Calculated properties

formula, symmetry, functional, vibrational free energy (50 K) [meV/atom], vibrational free energy (100 K) [meV/atom], vibrational free energy (200 K) [meV/atom], vibrational free energy (298 K) [meV/atom], vibrational free energy (600 K) [meV/atom], vibrational free energy (1000 K) [meV/atom]
CdMg2O3, P-3m1, r²SCAN, 61, 60, 53, 37, -47, -215
InCuPr, P-62m, r²SCAN, 19, 12, -15, -55, -220, -499
In4GeS4, Pa-3, r²SCAN, 32, 28, 7, -23, -160, -401
Al7Sr6O16, I-43d, r²SCAN, 72, 70, 61, 45, -40, -206
AlInO3, R-3, r²SCAN, 75, 74, 68, 55, -19, -171
SbO2F, C2/c, r²SCAN, 68, 67, 59, 43, -42, -209
MnTaP, Pnma, r²SCAN, 44, 42, 29, 7, -103, -306
CdC2O4, P21/c, r²SCAN, 109, 107, 98, 82, 4, -147
V2PdO6, C2/c, r²SCAN, 74, 72, 61, 44, -44, -214
C11b WSi2, -, r²SCAN, 52, 51, 42, 24, -70, -252
RuBaSbO6, P312, r²SCAN, 67, 64, 54, 36, -54, -229
beta-VO5S, -, r2SCAN+U, 95, 94, 87, 74, 3, -142
skutterudite CoAs3, -, r²SCAN, 40, 38, 25, 2, -110, -318
VZrF6, Fm-3m, r2SCAN+U, 50, 48, 34, 11, -97, -299
V3NbO8, Cm, r2SCAN+U, 73, 72, 65, 51, -27, -185
ZnN4H8Cl2, C2/m, r2SCAN+rVV10, 216, 215, 207, 196, 138, 24